{"formula": "B2 ScRu", "sg": "Pm-3m, cubic", "xc": "G0W0 from r²SCAN", "inelastic lifetime τ of 2 eV electrons in the G0W0 approximation [fs]": 9.67, "inelastic mean free path of electrons at 2 eV from one-shot GW [nm]": 4.4, "inelastic mean free path of electrons at 5 eV from one-shot GW [nm]": 1.1, "G0W0 hole lifetime at 2 eV [fs]": 3.1, "G0W0 hole inelastic mean free path at 2 eV [nm]": 0.9}